The reaction Ti(NMe2)4 → Ti(NMe2)3* + NMe2* (dissociative adsorption) on bare monoclinic ZrO2(-111) (1.33 nm² cell) was studied in r2SCAN+rVV10, where its TS bond length of the new Ti-O bond equals 1.84 Å, its TS bond length of the new N-Zr bond equals 2.17 Å and its saddle-point distance R(Ti···N) of the bond broken in the reaction equals 3.03 Å.